Simulation summary

Q: What does PBEsol ΔSCF on r2SCAN+rVV10 geometries give for a surface Mo atom (bonded to 10 Mo, and to F of the adsorbate; level with the adsorbate-free surface's top heavy atom; one of 7 alike) beside reacted ClF3 (split into Cl (on Mo) and 3 × F (on Mo)) on bare Mo(110) (coverage 0.89 per nm²) (remark: its lab check passed, but had no case like this; other products may be lower)?
A: The Fermi-referenced Mo 3d5/2 XPS binding energy calibrated to a single measured peak is 227.85 eV and the Mo 3d5/2 binding energy shift relative to the substrate peak is -0.05 eV.

Q: What does r2SCAN with half a core hole give for an O atom (neighbours Ga at 1.80 Å (which has 4 O), Zn at 1.93 Å (4 O), In at 2.09 Å (5 O)) in non-crystalline InGaZnO4 (quenched configuration 1, free of defects, after an energy-lowering rearrangement, broadening width 1 eV, measured ZnO peak used as the energy calibration standard) (remark: such values missed their lab check; a learned potential made the glass)?
A: The oxygen K-edge XAS onset (0.25 Mb cross-section threshold) is 531.82 eV, the intensity-weighted mean energy of the O K-edge absorption (528–548 eV) is 539.09 eV, the position of the 1st of 3 absorption peaks at the O K edge is 535.2 eV, the position of the 2nd of 3 oxygen K-edge absorption peaks is 538.9 eV and the E_peak (O K-edge absorption, peak 3 of 3) is 545.0 eV.

Q: What does r2SCAN+rVV10 give for a surface Si atom (bonded to F and 2 Si, and to O of the adsorbate; 1.4 Å below the adsorbate-free surface's top heavy atom) beside reacted acetic acid (inserted into a surface Si-Si bond) on fluorine-passivated Si(100)-2×1 surface with a single F on every dimer atom (adsorption density 0.85 nm⁻²) (remark: other products may be lower)?
A: The d_Si-F is 1.60 Å, the shortest Si–Si bond length is 2.32 Å, the Si-Si bond length (max) is 2.36 Å and the Si(surface)-O(adsorbate) bond distance is 1.64 Å.

Q: What does r2SCAN give for an O atom (bonded to 2 In and 1 Ga; to 2 In and 2 Ga without the defect; 3.64 Å from the defect) at an O vacancy (charge 0; the missing O was bonded to 2 In and 1 Ga; nearest metals Ga at 1.6 Å, In at 1.9 Å, In at 2.4 Å, Ga at 3.0 Å and Ga at 3.4 Å) in In-Ga-O in the amorphous phase (In:Ga at. ratio 1:2) (remark: such values missed their lab check; a learned potential made the glass)?
A: The ¹⁷O C_Q is 5.14 MHz and the asymmetry parameter of the nuclear quadrupole interaction is 0.46.

Task: estimate the ωB97M-V/SMD//B3LYP-D4 result for the second transition state in the aqueous cleavage of the Si-O bond of Si(OSi(OH)3)2(OH)-OSi(OH)3 (a cluster model of SiO2) by OH⁻ (3 further explicit waters, etchant at 1 mol/L, associative path; at this point: H transfer).
Answer: Si(central)–O(leaving) Wiberg index 0.53, IAO charge on the central Si atom 1.88 e and intrinsic atomic orbital (IAO) charge of the departing oxygen -1.02 e

Task: estimate the r2SCAN+rVV10 result for Ti-substituted wurtzite Al0.67Sc0.33N (cation-site fraction 6.25%) with compensating cation vacancies (cation-site fraction 2.08%) (zero pressure, single Al28Sc16Ti3N48 SQS realization, uniform (no nucleation or domain walls) switching through the layered hexagonal structure).
Answer: transition-state cell volume normalized per cation site 22.27 Å3, c/a ratio at the transition state 1.294 and calculated band gap (at the transition state) 1.8 eV

Q: What does CCSD(T)//ωB97X-D3(BJ) give for the gas-phase dissociative ionization e⁻ + SiMe3(iPr) → SiMe3 + iPr⁺ + 2 e⁻ (remark: not checked against measurements)?
A: The reaction threshold energy from thermochemistry at 0 K is 11.07 eV.

Q: What does LC-ωPBE-D3(BJ)/SMD//B3LYP-D4 give for Si-Si scission by HF2⁻(aq) (Si model cluster: SiH2(OH)-SiH(SiH3)2) (microsolvated by 3 extra waters, 1 mol/L etchant, associative route) (remark: this method missed its lab check)?
A: The free energy of the product complex with respect to the isolated reactants at 25 °C is -83.8 kJ mol⁻¹.

Task: estimate the LAK on r2SCAN geometries result for an O atom (bonded to 4 In at 2.11 to 2.36 Å) in amorphous mixed oxide of indium, gallium and zinc in the atomic proportions 3:1:1 (quenched, defect-free, sample ID 1) (remark: such values missed their lab check; a learned potential made the glass).
Answer: ¹⁷O C_Q 2.65 MHz

Q: What does harmonic transition-state theory on r2SCAN+rVV10//rev-vdW-DF2 give for the reaction Ru(chd)(CO)3* → Ru(chd)(CO)2* + CO* on Ru/Si-terminated CsCl-type RuSi(110) (chd: 1,3-cyclohexadiene) (remark: the same calculation in rev-vdW-DF2 missed its lab check on barriers; DFT didn't follow the whole path; the saddle is mainly another motion than the bond's breaking)?
A: The log10(k1/s⁻¹), forward step, T = 200 °C is 10.2, the log10(k1/s⁻¹), forward step, T = 300 °C is 10.5, the log10(k1/s⁻¹), forward step, T = 400 °C is 10.7, the lg(k_rev/s⁻¹) at 300 °C, site-normalised, unit coverages is -10.4 and the log10 γ at 300 °C, γ = reaction probability per gas-surface collision is -0.7.

Task: estimate the r2SCAN+rVV10//rev-vdW-DF2 result for the reaction CH2CH(C)C(CCH)CHC* → CH2CHC(CCH)CHC* + C* on Ru(10-15) (remark: not checked against measurements).
Answer: ΔE_rxn (species adsorbed separately) -1.10 eV

Task: estimate the DD-RSH-CAM result for a substitutional B impurity at the Se site in GeAsSe in Pnna (remark: a further charge may be stable).
Answer: max. stable charge state q 1 e

Q: What does r2SCAN+rVV10 give for diffusion of the Si self-interstitial along the coincidence interface of B20 CoSi(001) with two sheets of graphene (commensurate 4:15 surface cells, θ = 15°, ε(graphene) = 0.8%, -3%) (remark: the same calculation in r2SCAN missed its lab check; an idealized interface; the defect's lowest form includes an antisite, and might come apart; the host has moments that may be an artifact; not relaxed in its magnetic state; the interface was relaxed in a higher electronic state)?
A: The [100] migration barrier is 1.31 eV, the [010] migration barrier is 0.66 eV, the migration barrier along the easiest direction, referenced to bulk is -0.15 eV and the migration barrier in the easiest direction minus the bulk's, plus the segregation energy is -5.09 eV.

Q: What does RPBE give for RuAl (ruthenium aluminide) in Pm-3m (under (110)[1-10] shear, all other stress components relaxed)?
A: The shear stress (true) at 1.4% applied shear strain is 1.10 GPa, the shear stress (true) at 3.5% applied shear strain is 2.77 GPa, the shear stress (true) at 7% applied shear strain is 5.57 GPa, the shear stress (true) at 10.5% applied shear strain is 8.41 GPa, the shear stress (true) at 14% applied shear strain is 11.2 GPa and the shear stress (true) at 17.5% applied shear strain is 13.7 GPa.

Q: What does transition-state theory on r2SCAN+rVV10 give for the reaction O-H* + HfCp2Me2 → O-Hf(C5H5)2Me* + CH4 (HfCp2Me2 = bis(cyclopentadienyl)dimethylhafnium) at a full inhibitor layer of bis(dimethylamino)dimethylsilane (bound by SiMe2(NMe2)2 + H* → SiC4H12N* + C2H7N; 1.7 per nm²) on amorphous HfO2 with 6.7 OH per 100 Å² of surface (1.19 nm² supercell, gas pressure 10 Pa) (remark: not checked against measurements; one patch of a glass that a learned potential made; with estimated vibrations)?
A: The log10 of the net rate per site in s⁻¹ at 150 °C, for this reaction in the absence of competing ones is -20.3, the log10 of the net rate per site in s⁻¹ at 250 °C, for this reaction in the absence of competing ones is -16.9 and the log10 of the net rate per site in s⁻¹ at 350 °C, for this reaction in the absence of competing ones is -14.6.

Q: What does PBE0-D3(BJ) give for the gas-phase reaction Si(NMe2)3(StBu) → Si(NMe2)3(SH) + Me2C=CH2?
A: The transition-state imaginary wavenumber (magnitude) is 990 cm⁻¹, the d(C-H) of the breaking bond in the transition state is 1.199 Å, the d(S-C) of the breaking bond in the transition state is 2.920 Å and the S-H distance of the forming bond at the TS is 1.987 Å.

Task: estimate the r2SCAN ΔSCF on HSE06 geometries result for an O atom (bonded to 2 Si at 1.64 Å with an angle of 143°; 5.1 Å into the amorphous SiO2 from the interface) in a stack of monoclinic ZrO2(001) on amorphous SiO2 (remark: atoms' shifts narrowly missed their lab check; one small model of the interface; includes this model's interface dipole).
Answer: O 1s core-level shift (CLS) referenced to the mean binding energy within the m-ZrO2 layer 2.24 eV

Task: estimate the r2SCAN result for the bcc W(110) / δ-Ni2Si(010) junction (listed from the bottom up, matched at 9:2 surface cells, strained by up to 2.1%, each crystal's close-packed rows turned from the last one's by 6°) (remark: an idealized interface).
Answer: Q_Bader/A of the lower W 2.6 e/nm² and Bader net charge per unit area, upper Ni2Si -2.6 e/nm²

Q: What does LAK on r2SCAN geometries give for an O atom (bonded to 2 In, 1 Ga and 1 Zn at 1.90 to 2.30 Å) in amorphous mixed oxide of indium, gallium and zinc in the atomic proportions 5:1:3 (quenched, defect-free, sample ID 3) (remark: such values missed their lab check; a learned potential made the glass)?
A: The ¹⁷O C_Q is 1.97 MHz.

Q: What does harmonic transition-state theory on rev-vdW-DF2 give for the splitting of surface-bound Mo(NH3)Cl into surface-bound Mo(NH2)Cl and one hydrogen adatom on the (001) face of beta-Mo2N terminated by molybdenum and nitrogen (remark: this method missed its lab check on barriers; the program warned about an electronic state)?
A: The lg(k_rev/s⁻¹) at 300 °C, site-normalised, unit coverages is -2.0.

Q: What does ωB97M-V/SMD//B3LYP-D4 give for ethylenediamine-mediated hydrolysis of the Si–O linkage in the SiO2 model compound Si(OSiH3)F2-OSiH3 under aqueous conditions (3 extra explicit H2O, [etchant] = 1 M, associative alternative to the lowest pathway found) (remark: this method missed its lab check)?
A: The Gibbs energy of activation at 25 °C taken as the largest increase from the reactants or any preceding minimum is 51.3 kJ mol⁻¹.

Task: estimate the ωB97M-V/SMD//B3LYP-D4 result for the aqueous cleavage of the Si-N bond of SiF3-N(SiH3)2 (a cluster model of silicon nitride) by F⁻ with NH4⁺ (3 further explicit waters, etchant at 1 mol/L, its parts already together, associative path) (remark: this method missed its lab check; no saddle was found, so a constrained structure stands in for it).
Answer: electronic energy of transition state 1 (silicon–fluorine bond formation) referenced to the infinitely separated reactants -30.4 kJ mol⁻¹

Task: estimate the ωB97X-D3(BJ) result for gaseous Mg(SMe)2⁺ (doublet, cation of: bis(methanethiolato)magnesium).
Answer: center-to-ligand d_min(Mg–S) 2.224 Å, longest Mg–S distance from the central atom to a ligand 2.475 Å and S–Mg–S interatomic angle 156 degrees

Q: What does PBE0-D3(BJ)/SMD//B3LYP-D4 give for the aqueous oxidation of the Si-Ge bond of Si(OSiH3)(GeH3)2-GeH3 (a cluster model of SiGe under its native oxide) by peracetic acid (3 further explicit waters, etchant at 1 mol/L, one-step oxidation) (remark: this method missed its lab check)?
A: The Gibbs energy change ΔG for forming the prereaction complex from the separated reactants at 25 °C is 24.0 kJ mol⁻¹, the Gibbs energy of the transition state relative to the separated reactants (Si-O forms, Ge-O forms, Si-Ge breaks, O-O breaks and H transfer, 25 °C) is 89.9 kJ/mol and the free energy of the product complex with respect to the isolated reactants at 25 °C is -407.5 kJ mol⁻¹.